Computed values

With r2SCAN molecular dynamics, we obtain for one impact of a neutral 25 eV Ar atom on amorphous SiO2 with 4.1 Si-CH3 per nm² (incident along the normal, on a line that passes 0.98 Å from H 1.2 Å above the top and 1.54 Å from H 1.4 Å above the top, slab at 0 K, at the moment of the greatest force on the projectile) (remark: one trajectory, not a mean; a learned potential made the glass) an instantaneous force on the projectile of 10.0 eV/Å, a nearest-neighbour projectile–Si separation dNN of 1.87 Å and a projectile depth d below the host's uppermost atom (d < 0 above it) of -0.01 Å.
Calculations on one impact of a neutral 15 eV Ar atom on GaN(0001) with three Cl for every four top Ga atoms (incident along the normal, aimed at a point 0.1 Å from the highest atom, which is Cl, on a line that passes 0.13 Å from Cl 2.1 Å above the top and 0.40 Å from Ga at the top, slab at 0 K, at the moment of the greatest force on the projectile) with r2SCAN molecular dynamics (remark: one trajectory, not a mean) yield an instantaneous force on the projectile of 22.5 eV/Å, a nearest-neighbour projectile–Cl separation dNN of 1.78 Å and a projectile depth d below the host's uppermost atom (d < 0 above it) of -3.63 Å.
Calculations on one impact of a neutral 50 eV Ar atom on hydroxylated α-Al2O3(0001) with bridging OH at 15.3 per nm² (incident along the normal, on a line that passes 1.44 Å from H 0.8 Å above the top and 0.95 Å from O at the top, slab at 0 K, at the moment of the greatest force on the projectile) with r2SCAN molecular dynamics (remark: one trajectory, not a mean) yield an instantaneous force on the projectile of 28.3 eV/Å, a nearest-neighbour projectile–O separation dNN of 1.57 Å and a projectile depth d below the host's uppermost atom (d < 0 above it) of -0.89 Å.